Within DFT-r2SCAN, PuO(CO3) [P63/mmc] is found to have a conduction-band effective mass of 11.00 m_e.
Within r²SCAN+rVV10, PmPaSe₄ [C2/m] is found to have a conduction-band effective mass of 4.80 m_e.
CsAl(NH₂)₄ [P4/n] was studied in r²SCAN+rVV10, where its conduction-band effective mass equals 0.41 m_e.
EuGeBr₄ [C2] was studied in r²SCAN+rVV10, where its conduction-band effective mass equals 0.70 m_e.
Within DFT-r2SCAN, AgAlSeS [Cc] is found to have a conduction-band effective mass of 0.21 m_e.
Within r²SCAN+rVV10, PbSe₂ [Pnnm] is found to have a conduction-band effective mass of 0.62 m_e.
Tb₃WO₆(BO₃) [P6₃] was studied in DFT-r2SCAN, where its conduction-band effective mass equals 2.70 m_e.
Ba3ZnPtO6 [R-3c] was studied in DFT-r2SCAN, where its conduction-band effective mass equals 7.20 m_e.
Rb2La2IrO7 [R-3c] was studied in DFT-r2SCAN, where its conduction-band effective mass equals 10.00 m_e.
Within r²SCAN+rVV10, SrYAuTeSe₂ [Cmcm] is found to have a conduction-band effective mass of 0.81 m_e.
Within r²SCAN+rVV10, C₁₆H₁₄BaO₈ [C2/c] is found to have a conduction-band effective mass of 16.00 m_e.
MnHfTaO₆ [P4₂nm] was studied in r²SCAN+U, where its conduction-band effective mass equals 32.00 m_e.
Ba3Sr2CaO6 [C2/m] was studied in DFT-r2SCAN, where its conduction-band effective mass equals 0.54 m_e.
C₁₄H₈F₁₆I₂N₂ [P1̄] was studied in r²SCAN+rVV10, where its conduction-band effective mass equals 6.60 m_e.
Cs₂HgIBr₃ [P2₁/m] was studied in r²SCAN+rVV10, where its conduction-band effective mass equals 0.59 m_e.
Within r²SCAN+rVV10, C18H16Cl2N2O10 [P-1] is found to have a conduction-band effective mass of 6.10 m_e.